Computed values

Q: What does PET-OMAD-S (machine-learned potential) give for ordered HgS0.5Se0.5 (P3m1, trigonal)?
A: The shear modulus (Hill average) is 13.66 GPa, the Young's modulus (Hill average) is 37.76 GPa, the elastic constant C11 is 71.87 GPa, the elastic constant C12 is 47.49 GPa, the elastic constant C13 is 39.45 GPa and the elastic constant C33 is 85.41 GPa.

Task: estimate the GGA-PBE result for the Ga2InScO6(10-10) surface (P-3m1, trigonal) (11.5 Å slab).
Answer: ionization energy 6.47 eV

Q: What does PET-OMat-S (machine-learned potential) give for Ge2BiSb3Te5Se3 (Cm, monoclinic) (remark: doubtful: the cell and its end members may not have kept one structure)?
A: The energy of mixing from Ge2BiSb3Te8 and Ge2BiSb3Se8 in the Cm structure is 12.50 meV/atom.

Task: estimate the r²SCAN result for the (001) facet of galena (PbS) (Fm-3m, cubic) (14.8 Å slab).
Answer: surface energy 0.25 J/m2

Task: estimate the rVV10 result for an atomically thin sheet of rhombohedral CrCl3 (R-3, rhombohedral) (1-layer-thick film).
Answer: cleavage energy 0.26 J/m2

Task: estimate the LDA result for a Sb dopant on a Bi site (SbBi) in BiMn (P6_3/mmc, hexagonal) (6.25% Sb substitution) (remark: doubtful).
Answer: density of states within about 0.4 eV of the Fermi level 0.918 states/eV per atom and spin polarisation near the Fermi level -33.60 %

Task: estimate the LAK result for ordered CoGe0.25Si0.75 (Amm2, orthorhombic).
Answer: density of states within about 0.4 eV of the Fermi level 0.466 states/eV per atom, spin polarisation near the Fermi level -39.17 % and largest spin moment on one atom 0.824 μB

Q: What does GGA-PBE give for the PtLi2Sb(110) surface (F-43m, cubic) (6.7 Å slab)?
A: The mean distance to the nearest neighbour is 2.627 Å, the distance between the film's outermost nuclei is 4.768 Å and the shortest distance between two atoms is 2.511 Å.